Simulation summary

| formula | symmetry | case | method | remark | result |
|---|---|---|---|---|---|
| ordered InGaSn0.5Ge0.5Se3 | Amm2 | - | r2SCAN meta-GGA | - | volume 23.9 Å³/atom |
| Br3Si | R-3 | - | mTASK | - | hole mass (harmonic mean over directions) 2.965 m_e |
| Ga2OY6 | Fm-3m | - | MACE-MPA-0 (machine-learned potential) | - | longitudinal speed of sound in a polycrystal 4.465 km/s; transverse speed of sound in a polycrystal 2.440 km/s; elastic Debye temperature 280.5 K |
| C18H12Br4 | P-1 | - | r2SCAN+D3(BJ) | - | longest distance from C to its first shell of neighbours 1.442 Å |
| MoNb3Ru2 | P4/mmm | -0.75% uniaxial strain along [001] | GGA-PBEsol | doubtful: the k-mesh, or the interpolation on it, may be too coarse | density of states within about 0.2 eV of the Fermi level 0.775 states/eV per atom |
| ordered SrPb2O2Br0.5Cl1.5 | P1 | -1% biaxial strain in the (001) plane | r2SCAN+rVV10 | - | hole mass (harmonic mean over directions) 2.427 m_e; energy relative to the unstrained cell 1.053 meV/atom; mean in-plane stress, positive in tension -0.558 GPa |
| Cd5BeS3Se3 | P3m1 | - | r2SCAN meta-GGA | - | electron effective mass 0.15 m_e |
| Hf3S | P6_322 | - | GGA-PBEsol | - | density of states within about 0.2 eV of the Fermi level 0.535 states/eV per atom; shear modulus (Hill average) 45.93 GPa; Young's modulus (Hill average) 123.7 GPa; elastic constant C11 193.9 GPa; elastic constant C12 97.65 GPa; elastic constant C13 112.2 GPa |
| CsCl-type AlIr | - | +1% uniaxial strain along [110] | DFT-LDA | - | energy relative to the unstrained cell 1.489 meV/atom; uniaxial stress, positive in tension 3.355 GPa |
| Fr2AgF6 | Fm-3m | - | PET-MAD-S 1.6 (machine-learned potential) | - | lowest optical phonon at the zone centre (negative if imaginary) -132.8 cm⁻¹ |
| CoRu2W | Pmm2 | - | SevenNet-l3i5 (machine-learned potential) | - | volume 13.7 Å³/atom |
| MgNSn3 | Pm-3m | - | MS0 | - | density of states within about 0.2 eV of the Fermi level 0.825 states/eV per atom |
| Co4FeTi | F-43m | - | PET-OMat-S (machine-learned potential) | - | volume 12.1 Å³/atom |
| Au2CdSiTe4 | I-42m | - | r2SCAN meta-GGA | - | bulk modulus 52 GPa |
| Fe2Mn3Ni2Ru | R3m | - | PET-OMat-S (machine-learned potential) | without LO-TO splitting | highest zone-center phonon 266 cm-1 |
| In3S6Sc | R-3 | - | PET-MAD-S 1.6 (machine-learned potential) | - | formation energy -1.12 eV/atom |